First-principles data

We ran HSE06 on ordered Hf0.5Ti1.5Ni2GaBi (space group C2) and found that its energy of mixing ΔE_mix (reference states: Hf2Ni2GaBi and Ti2Ni2GaBi, both in space group I-42d) is 8.249 meV/atom.